Simulation summary

* gaseous 2,2,6,6-tetramethyl-3,5-heptanedione (enol) (Hthd), C atom (bonded to O and 2 C; C-O 1.32 Å, C-C 1.37 to 1.51 Å), in the isolated-molecule limit: r2SCAN ΔSCF on r2SCAN+rVV10 geometries C 1s core-electron binding energy (CEBE) relative to vacuum after calibration to a single measured line 292.21 eV, ΔBE(C 1s) vs. gas-phase CH₄ (reference C bonded to 4 H) 1.37 eV, C 1s binding-energy shift excluding final-state relaxation, relative to C coordinated to 4 H in gaseous CH₄ 2.90 eV, final-state contribution to the C 1s core-level shift relative to C bonded to 4 H in gas-phase CH₄ -1.53 eV
* freestanding (001)-oriented ZrO₂ thin film 6 cation layers thick, cut from the ferroelectric orthorhombic Pca2_1 phase, polar axis along c, 2 H₂O adsorbed on each surface and 1 H⁺ transferred from the positive to the negative surface per 27 Å² cell: r2SCAN+rVV10 (remark: not checked against measurements) longitudinal surface stress along the 5.06 Å edge of the surface cell (negative if compressive) 0.16 N/m, τ_⊥ (surface stress normal to the 5.06 Å cell edge, tension positive) -1.12 N/m, magnitude of the surface stress f_xy (x along the 5.06 Å cell edge) 1.02 N/m
* α-cristobalite SiO2(101) with 2.4 OSiMe3 and 2.4 OH per nm²: r2SCAN ΔSCF on r2SCAN+rVV10 geometries (remark: its lab check passed, but had no case like this; one of several forms of this termination) interior Si 2p3/2 BE (depth ≈ 7 Å, vs. E_vac, one-point calibration to experiment) 107.84 eV, interior O 1s BE (depth ≈ 7 Å, vs. E_vac, one-point calibration to experiment) 537.27 eV
* electron-induced dipolar dissociation of gaseous TiFCl₃ into Cl⁻ and TiFCl₂⁺: PBE0-D3(BJ)//ωB97X-D3(BJ) (remark: not checked against measurements) thermodynamic threshold (T = 0 K) 9.43 eV
* molybdenum (321) surface with adsorbed NH₃, 1.11 nm² surface supercell: rev-vdW-DF2 integral adsorption energy per adsorbate at 0.9 nm⁻² (negative if bound) -1.19 eV, integral adsorption energy per adsorbate at 3.6 nm⁻² (negative if bound) -1.01 eV, integral adsorption energy per adsorbate at 5.4 nm⁻² (negative if bound) -0.91 eV, integral adsorption energy per adsorbate at 7.2 nm⁻² (negative if bound) -0.77 eV
* the aqueous oxidation of the Ge-H bond of Ge(GeH3)2(OH)-H (a cluster model of germanium) by peracetic acid, 3 further explicit waters, etchant at 1 mol/L, one-step oxidation: LC-ωPBE-D3(BJ)/SMD//B3LYP-D4 (remark: this method missed its lab check) ΔG of the reactant complex vs. separated reactants (25 °C) 10.7 kJ/mol, relative free energy of the TS (Ge-H and O-O cleavage with Ge-O and H-O formation, separated reactants = 0, 25 °C) 133.0 kJ/mol, ΔG_PC relative to isolated reactants (T = 25 °C) -371.3 kJ/mol
* gaseous Sn(O)Me2, name: dimethyloxotin: ωB97M-V//ωB97X-D3(BJ) (remark: not checked against measurements; the ion is at best metastable) IE_ad 8.13 eV
* non-crystalline In-Zn oxide of metal composition In:Zn = 5:1, In atom (neighbours O at 2.10, 2.15, 2.16, 2.26 and 2.50 Å; H at 2.10 Å; nearest metal Zn at 3.22 Å; 2.1 Å from the defect) at an O vacancy holding two H (charge +1; as two H on metals; the missing O was bonded to 4 In and 1 Zn; nearest metals Zn at 1.9 Å, In at 2.4 Å, In at 2.6 Å, In at 2.8 Å and In at 2.8 Å): HSE06 on r2SCAN geometries (remark: a learned potential made the glass; the structure isn't a minimum in HSE06; this method's Ga and In couplings were 30 to 70% too small in two measured radicals; the isotropic part lacks core polarization; this form is never the stable one in HSE06) isotropic hyperfine interaction with the indium-115 nucleus -167 MHz, smallest-magnitude principal value of the ¹¹⁵In hyperfine tensor -133 MHz, second-strongest principal hyperfine coupling to the indium-115 nucleus -182 MHz, largest-magnitude eigenvalue of the In-115 hyperfine matrix -188 MHz
* silicon dangling bond with three oxygen back bonds near the interface between SiO₂ and the polar surfaces of 4H-SiC, a-SiO₂, 4.6 Å from interface 1 with the Si-terminated (0001) face of 4H-SiC: hybrid DFT (HSE06) (remark: one site in one model; this method missed its lab check) effective correlation energy U (negative for negative-U behavior), charge state 0 1.05 eV
* gaseous V(iPr)Cl3: PBE0-D3(BJ) molecular dipole 2.93 D, energy of the highest-lying occupied molecular orbital -7.48 eV, calculated energy difference between the LUMO and the HOMO 3.73 eV, ZPE 252.2 kJ/mol, standard-state entropy at 298 K 443 J/(mol K), strongest infrared absorption peak, harmonic wavenumber 482 1/cm
* gaseous TaMe3, name: trimethyltantalum: CCSD(T)//ωB97X-D3(BJ) (remark: not checked against measurements; a ground state's spin is unsure; spin-contaminated) EA_v 0.22 eV
* gas-phase reaction MoO2Br2 + HOSiH2OSiH2OH → MoO(OSiH2OSiH2OH)(OH)Br2, path: proton relay through the neighboring OH; second reactant: a molecular model of a pair of neighbouring silanols; surface modeled: silica: transition-state theory with Eckart tunneling on PBE0-D3(BJ)//ωB97X-D3(BJ) (remark: not checked against measurements; the direct proton transfer may be lower) log₁₀[k_∞(100 °C)/(cm³ molec⁻¹ s⁻¹)] -22.1, log₁₀[k_∞(200 °C)/(cm³ molec⁻¹ s⁻¹)] -21.1, log₁₀[k_∞(300 °C)/(cm³ molec⁻¹ s⁻¹)] -20.4, log₁₀[k_∞(400 °C)/(cm³ molec⁻¹ s⁻¹)] -19.9
* non-crystalline Ga-Zn oxide of metal composition Ga:Zn = 5:1, O atom (bonded to 2 Ga and 1 Zn at 1.82 to 2.09 Å), pristine, quenched model 2: DFT (r2SCAN) (remark: such values missed their lab check; a learned potential made the glass) NQCC C_Q for ¹⁷O 5.84 MHz, quadrupolar asymmetry parameter η_Q 0.44
* cubic Y₂O₃ (space group Ia3̄), yttrium vacancy, charge +1, spin 1, on the Y site with 6 O at a mean 2.28 Å, about C1 symmetry, nucleus: O with 4 Y at 2.29 to 2.31 Å, 6.38 Å from the atom with the most spin, mean of 2 alike: hybrid DFT (HSE06) (remark: the state is in doubt) isotropic ¹⁷O HFCC -1.53 MHz, ¹⁷O anisotropic HFCC A_aniso (A∥ = A_iso + 2A_aniso) -1.51 MHz, oxygen-17 quadrupole coupling constant (QCC) 0.94 MHz, electric field gradient asymmetry parameter 0.78, integrated spin magnetization in the atom's Voronoi volume 0.016 electrons, N_p↑ − N_p↓ in the atom's PAW sphere 0.014 electrons
* amorphous In-Ga-Zn oxide (In:Ga:Zn = 1:1:4), O atom (bonded to 2 In and 2 Zn; to 2 In and 1 Zn without the defect; 3.46 Å from the defect) at an O vacancy holding one H (charge -1; as H on metal; the missing O was bonded to 1 In, 1 Ga and 2 Zn; nearest metals Zn at 1.6 Å, In at 1.6 Å, Zn at 2.1 Å, Zn at 2.4 Å and Ga at 2.9 Å): HSE06 on r2SCAN geometries (remark: such values missed their lab check; a learned potential made the glass; it may ionize in a larger cell; metals trap two of the electrons, and in HSE06 such forms are almost never as stable as charge +1; the sign means little, as η is near 1) NQCC C_Q for ¹⁷O 1.53 MHz
* HfO₂/SiO₂/Si(110) stack, interface 1, the upper (110) face of Si against SiO2: DFT (r2SCAN) (remark: one small model of the interface; the same calculation in HSE06 missed its lab check) valence band discontinuity, E_v(Si) − E_v(amorphous SiO₂) 2.96 eV, electron barrier height from the Si CBM to the amorphous SiO₂ CBM 2.64 eV
* gas-phase dissociative ionization e⁻ + Ru(EtCp) → Ru⁺ + EtCp + 2 e⁻: ωB97M-V//ωB97X-D3(BJ) (remark: not checked against measurements; unsure, as CCSD(T) disagrees; an atom's spin-orbit lowering may be too small) thermodynamic threshold (T = 0 K) 10.16 eV
* amorphous Al₂O₃ with 7.2 OH per 100 Å² of surface, reaction MoCl5 → MoCl4* + Cl* at a full inhibitor layer of CF3C2H4SH (bound by CF3C2H4SH + OH* → C3H4SF3* + H2O; 2.7 per nm²), less one molecule per cell,, 1.11 nm² slab cell, gas phase at 10 Pa: transition-state theory on HSE06-D3(BJ)//r2SCAN+rVV10 (remark: not checked against measurements; from a constrained structure, not a true saddle; one patch of a glass that a learned potential made; the slab has a lower form; with estimated vibrations) base-10 logarithm of the unimolecular rate constant from the adsorbed state in s⁻¹ at 400 °C 2.0
* gaseous SiMe, name: methylsilicon: ωB97X-D3(BJ) net atomic charge of silicon in the Hirshfeld scheme 0.11 e, charge on the methyl ligand from Hirshfeld population analysis -0.11 e, integrated spin density on the Si atom (Hirshfeld partitioning) 0.90, Hirshfeld-partitioned spin population of the methyl fragment 0.10
* clean β-Si₃N₄(0001) slab, O atom (in OH; bonded to H, and to Si of the surface; donating an H bond to N) of reacted H2O (split into OH (on Si) and H (on N)), 0.67 nm⁻² coverage: HSE06 ΔSCF on r2SCAN+rVV10 geometries (remark: not checked against measurements; the surface is metastable, as it has a lower form; other products may be lower) ΔBE(O 1s) vs. gas-phase H₂O (reference O bonded to 2 H) -2.92 eV
* gaseous Ru(CNMe), name: (methyl isocyanide)ruthenium: PBE0-D3(BJ)//ωB97X-D3(BJ) (remark: the singlet is spin-contaminated, so the true gap is probably about twice this) relative electronic energy of the singlet (triplet = 0) 0.34 eV
* Th at the Σ3 (112)[1-10] symmetric tilt grain boundary in fcc Ir, substituting on the most open Ir site, one solute atom per 0.72 nm²: DFT (r2SCAN) (remark: this method missed its lab check) ΔE_seg (bulk Ir substitutional reference, negative = exothermic segregation) -1.89 eV
* wet-chemical oxidation of the Ge-Ge bond in a GeH(GeH₃)F-GeH₃ cluster representing germanium by aqueous PAA (peracetic acid), microsolvated by 3 additional H2O, c(etchant) = 1 mol/L, oxidation in multiple steps: ωB97M-V/C-PCM//B3LYP-D4 (remark: this method missed its lab check; in ωB97M-V/SMD it lies below a neighboring minimum, so is no barrier from that side) ΔG‡(TS1) relative to separated reactants (Ge–O formation + 2 H transfers, 25 °C) 64.2 kJ/mol
* Rh (space group Fm-3m), cleavage through a sheet of Al on Rh sites in the (111) plane, 4.0 Al per nm² or 1 per 4 primitive cells of the plane, neutral cell, cut between atomic planes 2.19 Å apart: DFT (r2SCAN) (remark: not checked against measurements) change in rigid work of separation per Al atom relative to the pure crystal -0.05 eV, critical cleavage stress σ_c for rigid separation 34.3 GPa, relative change in maximum cleavage stress compared with the pristine crystal -0.7 %